{"compound": "Y3La2CaTe6", "space_group": "No. 12", "method": "r2SCAN+rVV10", "ωp [eV]": 3.32, "Fermi-surface rms average of vF [×10⁵ m/s]": 4.92, "product of resistivity and mean free path [×10⁻¹⁶ Ω m²]": 23.7, "lowest Drude plasma frequency [eV]": 2.51, "ħω_p (max) [eV]": 3.93, "product of resistivity and electron mean free path along the most favourable axis [×10⁻¹⁶ Ω m²]": 18.0}